crystal, system, method, remark, initial-state O 1s core-level binding energy shift relative to the O average in the defect-free film [eV], initial-state oxygen 1s core-electron binding energy minus that of the same atom without the defect [eV]
a-In2O3, "O atom (bonded to 4 In; 2.86 Å from the defect) at interstitial H (charge -1; as a hydroxyl; nearest metals In at 2.4 Å, In at 2.5 Å, In at 2.6 Å, In at 2.8 Å and In at 3.1 Å)", r²SCAN, "not checked against measurements; a learned potential made the glass; the structure isn't a minimum in HSE06; metals trap two of the electrons, and in HSE06 such forms are almost never as stable as charge +1; includes a lasting rearrangement of the glass; without the cell's charged background, about 0.2 eV higher per unit of positive charge; with the core hole its sign may differ", 0.45, 0.05